crystal, symmetry, theory, remark, formation energy [eV/atom]
Nb₂ZrCN₂, P3m1, SCAN, doubtful: it includes the strain energy of another functional's geometry, -1.21
IrMoSiGe, Pmm2, PBEsol, doubtful: it includes the strain energy of another functional's geometry, -0.25
Ta₃Sr₂NaO₁₀, P4/mmm, BLYP, doubtful: it includes the strain energy of another functional's geometry, -3.12
ScGe, Cmcm, PBEsol, -, -0.91
TaWC2, Imm2, PBEsol, -, -0.24
GeSi₆C, Cm, PBEsol, -, 0.14
ScYO₃, R-3c, r2SCAN, -, -3.80
NbZrSr₂O₆, P4/mmm, vdW-DF, doubtful: it includes the strain energy of another functional's geometry, -3.28